DFT results

triclinic MgNi₃B₄O₁₀ in P1, no. 1 by r²SCAN+U -> max. atomic moment 1.72 μB, μ_0M_s 0.00 T, E(lowest non-FM order) − E(FM) -3 meV per magnetic atom
triclinic BiAs₂S₄ in P1, no. 1 by r²SCAN+rVV10 -> crystallographic density Dx 4.69 g/cm3, energy above the convex hull of competing phases 90 meV/atom, cohesive energy per atom 3.18 eV/atom
beta-GeSe2 in P21/c by r²SCAN+D4 -> bulk modulus B 13 GPa
MnPt5 in Cmmm, (151) surface by DFT-r2SCAN -> work function φ 5.22 eV
Tl2SeBr2Cl4 in I4/m, (101) surface by DFT-r2SCAN -> VBM depth below vacuum 6.97 eV
orthorhombic intermetallic Pd₄GaSn in Pmn2₁, no. 31 by DFT-r2SCAN -> formation energy per atom -0.59 eV/atom
orthorhombic strontium copper silicide (SrCu₄Si) in Cmmm, no. 65 by DFT-r2SCAN -> spectral bandwidth of optical hyperbolicity 0.00 eV, C*ab 11, CIELAB L* 80, colour coordinate a* 2, b* value 11, minimum principal-axis plasma energy ħω_p,min 4.66 eV
Ag2ZnSnS4 in I-42m by DFT-HSE06 -> lattice contribution to the thermal conductivity at 300 K, maximum over all directions (Boltzmann transport, HSE06) 2.30 W m-1 K-1, HSE06 isotope effect P = κ_pure/κ_nat − 1 on the lattice thermal conductivity at 300 K 0.9 %
double perovskite Ba₂YSbO₆ by DFT-r2SCAN -> crystallographic density Dx 6.44 g/cm3, energy above the convex hull of competing phases -110 meV/atom, cohesive energy per atom 5.73 eV/atom
hexagonal indium aluminum selenide (InAlSe₃) in P6₁, no. 169 by r²SCAN+rVV10 -> crystallographic density Dx 4.74 g/cm3, energy above the convex hull of competing phases -13 meV/atom, cohesive energy per atom 3.75 eV/atom
Ba4SI3 in P2/c by r²SCAN+rVV10 -> bulk modulus B 30 GPa
scheelite-type HfSiO₄ in I4₁/a, no. 88 by DFT-r2SCAN -> crystallographic density Dx 7.71 g/cm3, energy above the convex hull of competing phases 71 meV/atom, cohesive energy per atom 7.11 eV/atom; vs experiment: density 7.76 g/cm³ (scheelite type)
orthorhombic ordered Ta₀.₂Nb₀.₈C in Immm, no. 71 by DFT-r2SCAN -> cell volume per atom 11.2 Å3/atom
orthorhombic AlAsO₃ in Pnma, no. 62, temperature: 300 by DFT-HSE06 -> BTE-predicted c-direction phonon thermal conductivity κph at 300 K in HSE06 4.49 W m-1 K-1
cubic zinc scandium selenide (ZnSc₂Se₄) in Fd-3m, no. 227 by DFT-r2SCAN -> Debye average elastic wave velocity (vm) 2.80 km s⁻¹, longitudinal sound velocity along the fastest direction 5.00 km s⁻¹, minimum sound velocity over all directions 2.16 km s⁻¹, longitudinal acoustic impedance of the polycrystalline aggregate 22.6 MRayl, Cahill minimum thermal conductivity κ_min at 300 K 0.62 W m-1 K-1
zinc-blende GeSi in F-43m by r²SCAN+rVV10 -> bulk modulus B 86 GPa